Within diffusion Monte Carlo on cohesion (with LDA's fixed nodes), Sr2Ca2Sb2O (I4/mmm, #139) is found to have an E_coh (DMC) of 3.99 eV/atom.
Ba(BF4)F (Pmn2_1, #31) was studied in diffusion Monte Carlo on cohesion (with LDA's fixed nodes), where its E_coh (DMC) equals 5.40 eV/atom.